First-principles data

fluorite-type PtSn₂, (111) in-plane biaxial strain of +0.75%
functional: DFT (PBEsol)
DOS within ~0.2 eV of EF: 0.352 states/eV per atom
average vF: 8.721 10⁵ m/s
E_strained − E_unstrained: 1.059 meV atom⁻¹
avg. in-plane stress (+ = tension): 1.046 GPa

Co₇Pt in Fm3̄m, ε_biax = +3% in the (001) plane, all other strains zero
functional: rMGGAC
remark: doubtful: the cells may be in different spin or electronic states, so their differences needn't come from the stated change
DOS within ~0.2 eV of EF: 0.630 states/eV per atom
electron spin polarization in an energy window around EF: -59.14 %
highest spin magnetic moment among all atomic sites: 2.023 μ_B

Ti₄CuAl in P4/mmm, (110) in-plane biaxial strain of +1.5%
functional: vdW-DF3-opt1
DOS within ~0.2 eV of EF: 0.949 states/eV per atom

LaAlSi₂ in P3̄m1
functional: HSE06 hybrid DFT
DOS within ~0.2 eV of EF: 0.267 states/eV per atom